Calculated properties

## Pb4GeSn3 in Amm2, -0.8% biaxial strain in the (010) plane
r2SCAN results
longest distance from Pb to its first shell of neighbours: 2.990 Å
strain normal to the (010) plane: 0.594 %